Calculated properties

PET-OMat-S (machine-learned potential) predicts that Al5 Bi2 Sb3 (R3m) has an elastic constant C44 of 22.89 GPa.
DFT-PBEsol gives Pt (Fm-3m) an elastic constant C44 of 77.91 GPa. When it is measured, the C44 is 76.5 GPa (fcc).
PET-OMAD-S+D3(BJ) (machine-learned potential) predicts that In1 Sb1 Se2 Te1 (R3m) has an elastic constant C44 of 19.03 GPa and a Poisson's ratio (Hill average) of 0.347.
PBE+D3(BJ) predicts that ordered As2S1.5Te1.5 (R3m) has an elastic constant C44 of 26.28 GPa, a Poisson's ratio (Hill average) of 0.262, a longitudinal speed of sound in a polycrystal of 3.749 km/s, a transverse speed of sound in a polycrystal of 2.129 km/s and an elastic Debye temperature of 247.2 K.